Task: estimate the PET-MAD-S 1.6 (machine-learned potential) result for hexagonal La₃CuZrS₇ [No. 173] (under biaxial strain of +2.4% in the (101̄0) plane).
Answer: cell volume per atom 24.5 Å3/atom

Q: What does r2SCAN give for In4NAs3 [Pmm2] (-0.75% biaxial strain in the (001) plane)?
A: The cell volume per atom is 24.5 Å3/atom.

Q: What does r2SCAN+rVV10 give for orthorhombic PbSn₂S₃ [No. 71]?
A: The cell volume per atom is 24.8 Å3/atom.

Q: What does r2SCAN give for Pt3AgGa2 [P4/mmm]?
A: The cell volume per atom is 15.2 Å3/atom.